Calculations on triclinic Ga3Mg8 (P-1) with DFT-r2SCAN yield a nearest-neighbour Mg–Ga distance of 2.74 Å.
With DFT-r2SCAN, we obtain for orthorhombic MnYGe2 (Cmmm) a dNN(Ge–Ge) of 2.45 Å, a nearest-neighbour Mn–Ge distance of 2.55 Å and a nearest-neighbour Y–Ge distance of 2.82 Å.
With DFT-r2SCAN, we obtain for monoclinic AuAc3O6 (P2/m) a bulk modulus B of 114 GPa.
Calculations on triclinic ordered SI0.5Cl0.5 (P-1) with r²SCAN+rVV10 yield an energy separation between the two highest valence bands of 0.01 eV.
With DFT-r2SCAN, we obtain for monoclinic Zn11NiLa (C2/m) a spectral width of the indefinite-permittivity range of 0.00 eV and a ⟨ε2^inter⟩ (800–2500 nm) of 50.
With DFT-r2SCAN, we obtain for Pd2SbO6 (P42/mnm) (remark: metallic, and in good metals electrons carry most of the heat) a Pugh's ductility index (B/G) of 2.74, a longitudinal wave speed cL of 6.68 km s⁻¹, a transverse sound velocity of 3.31 km s⁻¹, an average sound velocity of 3.72 km s⁻¹, a Debye temperature (ΘD) of 494 K and an amorphous limit of the lattice thermal conductivity of 1.5 W/m-K.
With DFT-r2SCAN, we obtain for tetragonal MnWTa4 (P4/mmm) an imaginary part of the dielectric constant due to interband transitions at 3 eV of 21 and an imaginary part of the dielectric constant due to interband transitions at 5 eV of 15.
With DFT-r2SCAN, we obtain for tetragonal IrRh2Nb3 (P4/mmm) a ⟨ε2^inter⟩ (800–2500 nm) of 23.
Calculations on rhombohedral MnBi2NaO6 (R3) with r²SCAN+U shifted to the HSE06 gap yield a n(0) of 2.63, a high-frequency dielectric constant of 6.91, a refractive index at 589 nm of 2.74, a long-wavelength birefringence of 0.148, a refractive-index anisotropy at 589 nm of 0.393 and a lowest photon energy with direct absorption coefficient α_dir ≥ 1 μm⁻¹ of 1.44 eV.
Calculations on Ba2ZnGe2 (C2/m) with DFT-r2SCAN yield a mean Bader basin volume V_Bader of Ba of 29.8 Å³, a mean Bader basin volume V_Bader of Zn of 22.6 Å³ and a mean Bader basin volume V_Bader of Ge of 33.1 Å³.
Calculations on tetragonal Mg5Ge3 (I4/mcm) with DFT-r2SCAN yield a 450 nm reflectance of 64 %, a 550 nm reflectance of 56 %, a 633 nm reflectance of 58 % and a 650 nm reflectance of 57 %.
Calculations on monoclinic AmAgRaS3 (C2/m) with r²SCAN+rVV10 yield a total DOS at the Fermi energy calculated with SOC of 0.43 per eV per atom.